Simulation summary

Formula & Space group & Case & Theory & Remark & Highest Γ-point phonon frequency [1/cm] \\
\hline
GeBi$_{2}$Te$_{4}$ & - & 2D form & MACE-MPA-0 (machine-learned potential) & without LO-TO splitting & 189 \\
BaLi$_{9}$Co$_{2}$ & P6/mmm & - & MACE-MPA-0 (machine-learned potential) & without LO-TO splitting & 338 \\